Simulation summary

With LDA, we obtain for the (110) surface of Ca2PdAu (Fm-3m) (12.5 Å film) a work function of 3.10 eV.

Calculations on the (010) surface of Sc2CoAs (Amm2) (10.7 Å film) with HSE06 yield a work function of 3.81 eV.

With GAM, we obtain for the (11-20) facet of Al$_{3}$AgNi$_{2}$ (P3m1) (5.6 Å film) a work function of 4.16 eV.

Calculations on the (110) facet of SnPd$_{5}$ (Cmme) (4.5 Å film) with WC yield a work function of 5.09 eV.

With PBEsol, we obtain for the (110) surface of Pd2AuCu3 (P4/mmm) (8.6 Å film) a work function of 5.12 eV.

Calculations on the (010) surface of Bi3SbTe2 (C2/c) (7.0 Å film) with vdW-DF-cx yield a work function of 4.26 eV.

With LDA, we obtain for a sheet of Ni$_{3}$RhSe$_{8}$ (P-3m1) (2 layers) a work function of 5.52 eV.

Calculations on the (100) surface of MgIrZn2 (I-4m2) (7.5 Å film) with r²SCAN yield a work function of 4.02 eV.